{"formula": "gas-phase insertion pathway from RhCl(CO)2 + SiHCl to Rh(SiHCl2)(CO)2", "xc": "ωB97X-D3(BJ)", "remark": "an atom bridges the metal and another atom in the product", "partial charge on the product's rhodium atom (Hirshfeld scheme) [e]": 0.06, "partial charge on the product's silicon atom (Hirshfeld scheme) [e]": 0.20}
{"formula": "vapor-phase oxidative addition (OA) step Rh(CH2CHCH2)(CO)2 + N2H4 → Rh(CH2CHCH2)(NH2)2(CO)2", "xc": "ωB97X-D3(BJ)", "remark": "a species has a lower, rearranged form", "partial charge on the product's rhodium atom (Hirshfeld scheme) [e]": 0.43}
{"formula": "vapor-phase oxidative addition (OA) step RhCl(CO)2 + GeH4 → RhH(GeH3)Cl(CO)2", "xc": "ωB97X-D3(BJ)", "partial charge on the product's rhodium atom (Hirshfeld scheme) [e]": 0.18}
{"formula": "gas-phase Rh(C2H4)2(acac) + HF oxidative addition yielding RhH(C2H4)2(acac)F", "case": "acac: acetylacetonate", "xc": "ωB97X-D3(BJ)", "partial charge on the product's rhodium atom (Hirshfeld scheme) [e]": 0.46}
{"formula": "oxidative addition of HF to Rh(acac)(CO) to form RhH(acac)F(CO) in the gas phase", "case": "acac: acetylacetonate", "xc": "ωB97X-D3(BJ)", "remark": "a species has a lower, rearranged form", "partial charge on the product's rhodium atom (Hirshfeld scheme) [e]": 0.47}